Vacancy-assisted diffusion of substitutional S on O sites in m-HfO2 (path: the lowest for long-range travel within one plane, charge +2) was studied in DFT-r2SCAN (remark: a rival form or path lies close; not checked against measurements), where its migration barrier at a hydrostatic volumetric strain of -1.5% equals 2.540 eV, its migration barrier at a hydrostatic volumetric strain of +1.5% equals 2.418 eV, its migration energy at -2% biaxial strain in the (001) plane equals 2.483 eV, its migration energy at +2% biaxial strain in the (001) plane equals 2.445 eV, its migration energy at -1% strain under uniaxial stress along [100] equals 2.446 eV and its migration energy at +1% strain under uniaxial stress along [100] equals 2.531 eV.